First-principles data

Na₂AuCuSe₂ (C2/m, no. 12) by DFT (LDA) (remark: doubtful: the gap is so narrow that the bands may be inverted) -> harmonic average of the effective mass of holes over crystal directions 0.686 m0
B₅N₄P (I4̄, no. 82) by PET-MAD-S 1.6+D3(BJ) (machine-learned potential) -> bulk modulus 291 GPa
TiWCu (P4/nmm), +3.6% biaxial strain in the (110) plane, other dimensions held by DFT-PBEsol -> average DOS within approximately ±0.2 eV of the Fermi level 0.561 states/eV per atom, unscreened plasma energy averaged over polarisation directions 4.168 eV, orientation-averaged ρλ product 12.27 10⁻¹⁶ Ω m², strain energy 47.22 meV/atom, mean biaxial stress (tension positive) 13.37 GPa
LuAg₂In (I4/mmm, no. 139) by DFT-HSE06 -> theoretical Eg 0.00 eV
Ti₃Ge (Pm3̄n, no. 223) by DFT (LDA) -> volume 15.0 Å³ per atom
In4AlN5 (R3m) by r²SCANh -> theoretical Eg 0.90 eV
Ta₃Pt (Pm3̄n, no. 223) by PET-OMAD-S (machine-learned potential) (remark: without LO-TO splitting) -> highest Γ-point phonon frequency 251 cm⁻¹
ScMoV₄ (F4̄3m, no. 216) by DFT-r2SCAN (remark: without LO-TO splitting) -> highest Γ-point phonon frequency 308 cm⁻¹
Ba8SiGe3O16 (Pm) by rigid-ion Morse (force field) -> volume 17.3 Å³ per atom
HfScCu (P4/nmm, no. 129) by vdW-DF2 -> ΔHf -0.17 eV atom⁻¹
Ca₃Zn₅S₅Se₃ (P3m1, no. 156) by PET-OMat-S+D3(BJ) (machine-learned potential) -> ΔHf -1.14 eV atom⁻¹
ZrNi₂Cu₃ (P6/mmm, no. 191) by SOGGA (remark: without LO-TO splitting) -> highest Γ-point phonon frequency 374 cm⁻¹
Ba4N2BrI (R-3m) by BEEF-vdW -> volume 31.6 Å³ per atom
BiInSb₂Se₆ (R3m, no. 160) by rVV10 -> lowest optical phonon frequency at Γ (imaginary shown as negative) 19.75 cm⁻¹
CaMgAu₂ (P4/mmm, no. 123), shear strain of +3.6% between the [100] and [001] directions by vdW-DF -> average DOS within approximately ±0.2 eV of the Fermi level 0.406 states/eV per atom, avg. Fermi velocity vF 8.138 10⁵ m/s, strain energy 2.442 meV/atom, shear stress τ 1.073 GPa
CaSn₂Se₃ (Immm, no. 71) by PET-OMat-S+D3(BJ) (machine-learned potential) -> ΔHf -1.00 eV atom⁻¹